OH-terminated α-cristobalite SiO$_2$(101) bearing 4.9 single Si–OH groups per square nanometer, N atom (in a molecule with no bond to the surface; bonded to 2 C and Si; accepting an H bond from O; one of 2 alike) of intact adsorbed SiH2(NEt2)2, adsorption density 0.61 nm⁻² by r²SCAN ΔSCF on r²SCAN+rVV10 geometries (remark: not checked against measurements) => core-level N 1s binding-energy shift (relative to N bonded to 2 C and Si in gaseous SiH2(NEt2)2) 0.69 eV, initial-state part of the N 1s shift (relative to N bonded to 2 C and Si in gaseous SiH2(NEt2)2) 1.42 eV, final-state (screening) part of the N 1s shift (relative to N bonded to 2 C and Si in gaseous SiH2(NEt2)2) -0.73 eV
gallium(III) nitride, interstitial H atom (H$_{\mathrm{i}}$), charge -1, atom: N with 4 Ga at 1.91 to 1.97 Å, 2.4 Å from the defect by r²SCAN ΔSCF (remark: such values missed their lab check) => N 1s core-level shift relative to the perfect crystal -0.81 eV, initial-state N 1s binding-energy shift with respect to the pristine crystal -0.79 eV, screening contribution to the N 1s binding-energy shift with respect to the pristine crystal -0.02 eV
amorphous Al$_2$O$_3$ bearing 7.2 fluorine atoms per square nanometer, N atom (bonded to 2 C, and to Al of the surface) of intact adsorbed pyridine, adsorption density 0.90 nm⁻² by HSE06 ΔSCF on r²SCAN+rVV10 geometries (remark: not checked against measurements; one small patch, and a learned potential made the glass; the surface is metastable, as it has a lower form) => core-level N 1s binding-energy shift (relative to N bonded to 2 C in gaseous pyridine) 2.20 eV
clean CoSi$_2$(111) surface with Si–Co–Si trilayer termination, N atom (in C6H18N3Sn; bonded to 2 C and Sn) of reacted Sn(NMe2)4 (split into C6H18N3Sn (on Co and Si) and C2H6N (on Si)), adsorption density 0.91 nm⁻² by RPBE ΔSCF on r²SCAN+rVV10 geometries (remark: not checked against measurements; other products may be lower; the hole is probably overscreened in this small cell) => N 1s core-electron binding energy shift (ΔCEBE) relative to N attached to 2 C and one Sn in gaseous TDMASn, corrected by adding the work function of the surface without adsorbates -0.03 eV
beta-trisilicon tetranitride [P6$_3$/m, #176], Sb on the Si site (Sb$_{\mathrm{Si}}$), charge +1, atom: N with 2 Si at 1.73 to 1.74 Å and 1 Sb at 1.93 Å, 1.9 Å from the defect by HSE06 ΔSCF on r²SCAN geometries (remark: such values missed their lab check) => N 1s core-level shift relative to the same site in the perfect crystal 0.96 eV, N 1s BE shift referenced to the mean over N sites in the pristine host 1.07 eV
amorphous InGaZnO4 with 6.9 OH per nm², N atom (in a molecule with no bond to the surface; bonded to H and 2 Si; accepting an H bond from O, donating an H bond to O) of intact adsorbed SiMe3(NHSiMe3), coverage 0.86 per nm² by HSE06 ΔSCF on r²SCAN+rVV10 geometries (remark: not checked against measurements; one small patch, and a learned potential made the glass; the surface is metastable, as it has a lower form) => core-level N 1s binding-energy shift (relative to N bonded to H and 2 Si in gaseous SiMe3(NHSiMe3)) -0.50 eV
0.25 ML O(hcp)/Ru(0001)-(2×2), N atom (in C6H18N3Sn; bonded to 2 C and Sn; N-C 1.41 to 1.45 Å, N-Sn 2.12 Å) of reacted Sn(NMe2)4 (split into C6H18N3Sn (on Ru) and C2H6N (on Ru)), adsorption density 0.99 nm⁻² by r²SCAN ΔSCF on r²SCAN+rVV10 geometries (remark: not checked against measurements; other products may be lower) => N 1s core-electron binding energy shift (ΔCEBE) relative to N attached to 2 C and one Sn in gaseous TDMASn, corrected by adding the work function of the surface without adsorbates -0.61 eV, N 1s core-level shift in the initial-state approximation, referenced to N with 2 C and one Sn as bonded neighbors in gaseous Sn[N(CH3)2]4, with the pre-adsorption work function added 1.68 eV, final-state (screening) part of the N 1s shift (relative to N bonded to 2 C and Sn in gaseous Sn(NMe2)4, after adding the adsorbate-free surface's work function) -2.29 eV
c-boron nitride, C on the N site adjacent to a N vacancy (C$_{\mathrm{N}}$–V$_{\mathrm{N}}$), charge 0, atom: N with 4 B at 1.55 to 1.58 Å, 2.6 Å from the defect by r²SCAN ΔSCF (remark: such values missed their lab check) => N 1s core-level shift relative to the perfect crystal -0.31 eV, initial-state N 1s binding-energy shift with respect to the pristine crystal -0.30 eV, screening contribution to the N 1s binding-energy shift with respect to the pristine crystal -0.01 eV
aluminium nitride, P on the Al site (P$_{\mathrm{Al}}$), charge -2, atom: N with 1 P at 1.85 Å and 3 Al at 1.85 to 1.90 Å, 1.8 Å from the defect by HSE06 ΔSCF on r²SCAN geometries (remark: such values missed their lab check) => N 1s core-level shift relative to the perfect crystal -0.72 eV
bare Si(100) in the p(2×2) buckled-dimer reconstruction, N atom (bonded to 2 C and Ta, and to Si of the surface; N-C 1.49 to 1.50 Å, N-Ta 2.18 Å, N-surface Si 2.00 Å) of intact adsorbed Ta(NMe2)5, adsorption density 0.85 nm⁻² by r²SCAN ΔSCF on r²SCAN+rVV10 geometries (remark: not checked against measurements; partly dissociated, with a bond stretched by over 18%; at best metastable, as a reacted form is lower) => core-level N 1s binding-energy shift (relative to N bonded to 2 C and Ta in gaseous Ta(NMe2)5, 1.45, 1.45 and 1.98 Å from its heavy neighbours) 2.16 eV, initial-state part of the N 1s shift (relative to N bonded to 2 C and Ta in gaseous Ta(NMe2)5, 1.45, 1.45 and 1.98 Å from its heavy neighbours) 3.87 eV, final-state (screening) part of the N 1s shift (relative to N bonded to 2 C and Ta in gaseous Ta(NMe2)5, 1.45, 1.45 and 1.98 Å from its heavy neighbours) -1.71 eV
Mo(110) (clean surface), N atom (in H3N2; bonded to 2 H and N, and to Mo of the surface) of the adsorbed product of the step N2H4 → NHNH2* + H* (N2H4 dissociates at a bond to H), adsorption density 0.89 nm⁻² by PBEsol ΔSCF on r²SCAN+rVV10 geometries (remark: not checked against measurements; the product may have lower forms) => binding-energy shift ΔE$_B$ of the N 1s level from that of N bound to 2 H and one N in gaseous N$_2$H$_4$ after addition of the adsorbate-free surface's work function φ -0.74 eV
clean NiAl(110) surface, N atom (bonded to 2 Ni and 3 Al of the surface) of adsorbed atomic N, adsorption density 1.08 nm⁻² by PBEsol ΔSCF on r²SCAN+rVV10 geometries (remark: not checked against measurements; a bond of the surface opens) => ΔBE(N 1s) vs. N bonded to 3 H in gas-phase NH$_3$, after adding the work function Φ of the adsorbate-free surface -3.74 eV
pristine (-111) facet of m-ZrO$_2$, N atom (bonded to 2 C and Hf, and to Zr of the surface; one of 2 alike) of intact adsorbed Hf(NEtMe)4, adsorption density 0.75 nm⁻² by r²SCAN ΔSCF on r²SCAN+rVV10 geometries (remark: not checked against measurements) => N 1s core-level shift relative to N bonded to 2 C and one Hf in gas-phase Hf(NEtMe)4 -0.20 eV, N 1s initial-state shift vs. N bonded to 2 C and Hf in TEMAHf vapor 0.88 eV, N 1s BE shift due to core-hole screening, relative to N coordinated by 2 C and Hf in gas-phase TEMAH -1.08 eV
Si$_3$N$_4$/Al$_{0.25}$Ga$_{0.75}$N structure with polar interfaces, N atom (bonded to 3 Ga at 1.87 to 1.88 Å; 3.6 Å from the defect's centre; 0.8 Å into the Al0.25Ga0.75N from the interface at the N face (000-1) of Al0.25Ga0.75N) at a Si dangling bond (backed by three N) (charge 0; spin moment 1 μB; 1.0 Å into the amorphous Si3N4 from the interface at the N face (000-1) of Al0.25Ga0.75N) in a stack by PBEsol ΔSCF on HSE06 geometries (remark: atoms' shifts narrowly missed their lab check; one small model of the interface; the mean of any spin-split line) => N 1s binding energy shift with respect to the same atom without the defect 0.00 eV
Rh(111) (clean surface), N atom (bonded to H and 2 Si) of intact adsorbed SiMe3(NHSiMe3), adsorption density 1.01 nm⁻² by r²SCAN ΔSCF on r²SCAN+rVV10 geometries (remark: not checked against measurements; at best metastable, as a reacted form is lower) => core-level N 1s binding-energy shift (relative to N bonded to H and 2 Si in gaseous SiMe3(NHSiMe3), after adding the adsorbate-free surface's work function) -0.72 eV, initial-state part of the N 1s shift (relative to N bonded to H and 2 Si in gaseous SiMe3(NHSiMe3), after adding the adsorbate-free surface's work function) 1.09 eV, final-state (screening) part of the N 1s shift (relative to N bonded to H and 2 Si in gaseous SiMe3(NHSiMe3), after adding the adsorbate-free surface's work function) -1.81 eV
bare NiSi(010), in the setting Pnma, whose b is the shortest axis, N atom (bonded to N, and to Ni of the surface) of intact adsorbed N2, coverage 0.89 per nm² by RPBE ΔSCF on r²SCAN+rVV10 geometries (remark: not checked against measurements; the thin slab distorts; the surface is metastable, as it has a lower form) => N 1s binding energy shift relative to N bonded to N in gas-phase N$_2$, after adding the work function of the adsorbate-free surface -4.69 eV
OH-terminated m-HfO$_2$(-111) (terminal OH: 2.3 nm⁻², bridging OH: 2.3 nm⁻²), N atom (bonded to H, C and Si, and to Hf of the surface; one of 2 alike) of intact adsorbed SiH2(NHtBu)2, adsorption density 0.76 nm⁻² by HSE06 ΔSCF on r²SCAN+rVV10 geometries (remark: not checked against measurements) => core-level N 1s binding-energy shift (relative to N bonded to H, C and Si in gaseous SiH2(NHtBu)2) -0.81 eV
SiO$_2$ over Si$_3$N$_4$, N atom (bonded to 3 Si at 1.71 to 1.78 Å; 3.4 Å from the defect's centre; 3.7 Å into the amorphous Si3N4 from the interface) at an N vacancy (charge -3; 5.8 Å into the amorphous Si3N4 from the interface) in a stack by r²SCAN ΔSCF on HSE06 geometries (remark: atoms' shifts narrowly missed their lab check; one small model of the interface; atoms move off their sites; not converged with the cell's size) => N 1s binding energy shift with respect to the same atom without the defect -1.63 eV
zinc(II) oxide, N on the O site adjacent to Sn on the Zn site (N$_{\mathrm{O}}$–Sn$_{\mathrm{Zn}}$), charge +1, atom: N with 3 Zn at 1.96 to 1.97 Å and 1 Sn at 1.97 Å, part of the defect by r²SCAN ΔSCF (remark: such values missed their lab check) => ΔE$_B$(N 1s) relative to N_O (q = -1) 2.02 eV, initial-state contribution to the N 1s core-level shift relative to substitutional N on the O site in charge state -1 1.95 eV, final-state screening term in ΔE$_B$(N 1s) relative to N_O(q = -1) 0.07 eV
Si4O5N2 on Si(001), N atom (bonded to 4 Si at 1.78 to 1.89 Å; 1.9 Å from the defect's centre; 0.5 Å into the amorphous Si4O5N2 from the interface) at a Si dangling bond (backed by two N and one O) (charge +1; 1.4 Å into the amorphous Si4O5N2 from the interface) in a stack by PBEsol ΔSCF on HSE06 geometries (remark: atoms' shifts narrowly missed their lab check; one small model of the interface) => ΔBE(N 1s) vs. the interior mean of defect-free amorphous Si$_4$O$_5$N$_2$ 0.99 eV, nitrogen 1s chemical shift excluding final-state screening, referred to the average photoemission line inside the amorphous Si$_4$O$_5$N$_2$ film without the defect 1.64 eV, screening contribution to the N 1s binding-energy shift with respect to the average inside the a-Si$_4$O$_5$N$_2$ without the defect -0.65 eV
Ir(111)-(2×2) with 0.25 ML of O in fcc sites, N atom (bonded to 2 C and Hf; N-C 1.45 Å, N-Hf 2.09 Å) of intact adsorbed HfCp(NMe2)3, adsorption density 0.98 nm⁻² by r²SCAN ΔSCF on r²SCAN+rVV10 geometries (remark: not checked against measurements; the hole is probably overscreened in this small cell; a charge-transfer final state, so the main line may lie higher) => chemical shift ΔE$_b$ of the N 1s core level, vacuum-referenced by adding the adsorbate-free surface's work function, relative to N bound to 2 C and Hf in an isolated HfCp(NMe2)3 molecule 0.28 eV, final-state (screening) part of the N 1s shift (relative to N bonded to 2 C and Hf in gaseous HfCp(NMe2)3, after adding the adsorbate-free surface's work function) -1.47 eV
clean RuAl(110) surface, N atom (in C4H11NSi; bonded to 2 C and Si, and to Al of the surface) of reacted SiH3(NEt2) (split into C4H11NSi (on Al and Ru) and 2 × H (on Ru)), adsorption density 1.00 nm⁻² by RPBE ΔSCF on r²SCAN+rVV10 geometries (remark: not checked against measurements; other products may be lower) => core-level N 1s binding-energy shift (relative to N bonded to 2 C and Si in gaseous SiH3(NEt2), after adding the adsorbate-free surface's work function) -0.93 eV